Computed values

- monoclinic ZrO2 in P21/c, F on O's site next to N on O's site, charge -1, spin 1/2, on the O site with 4 Zr at a mean 2.21 Å and the O site with 3 Zr at a mean 2.09 Å, about C1 symmetry, nucleus: Zr with 7 O at 2.08 to 2.26 Å, 3.24 Å from the atom with the most spin: HSE06 (remark: hardly checked against measurements for such a metal; much of the isotropic part may be the PAW potential's error; the isotropic part is numerically unsure by about 3 MHz; the orbital term is left out, and may be large; the isotropic part lacks core polarization) isotropic ⁹¹Zr hyperfine coupling a 33.2 MHz
- HfZrO4 in Pc, F on O's site next to F on O's site, polar orthorhombic phase, Hf and Zr in alternate (001) planes, charge +1, spin 1/2, on the O site with 1 Hf and 2 Zr at a mean 2.11 Å and the O site with 2 Hf and 1 Zr at a mean 2.11 Å, about C1 symmetry, nucleus: Zr with 7 O at 2.06 to 2.26 Å, 3.42 Å from the atom with the most spin: r2SCAN on HSE06 geometries (remark: hardly checked against measurements for such a metal; this charge is never the stable one; much of the isotropic part may be the PAW potential's error; the isotropic part is numerically unsure by about 3 MHz; the orbital term is left out, and may be large; the isotropic part lacks core polarization; in a test radical the isotropic part was over 25% off the all-electron value) isotropic ⁹¹Zr hyperfine coupling a -12.7 MHz
- monoclinic HfO$_2$, (Ba$_{\mathrm{Hf}}$–Zr$_{\mathrm{Hf}}$) defect complex, charge -1, spin 1/2, about C1 symmetry, nucleus: Zr with 7 O at 1.93 to 2.28 Å, part of the defect, 4.68 Å from the atom with the most spin: DD-PBE0 on HSE06 geometries (remark: this charge is never the stable one; the isotropic part is numerically unsure by about 3 MHz; the isotropic part lacks core polarization) isotropic ⁹¹Zr hyperfine coupling a 0.14 MHz